1. Cl1 Sb1 Se1 (space group Cm): PET-OMAD-S+D3(BJ) (machine-learned potential) volume per atom 25.9 A^3/atom
2. As1 Bi1 Cs3 Na2 Rb1 (space group P3m1): GGA-PBEsol volume per atom 41.5 A^3/atom
3. CdSnCl6 (space group R-3): r²SCAN (remark: doubtful) directional harmonic mean hole mass ⟨1/m_h*⟩⁻¹ 2.110 m_0
4. BaPbGe2O6 (space group Fm-3m): GGA-PBEsol E_form -1.82 eV/atom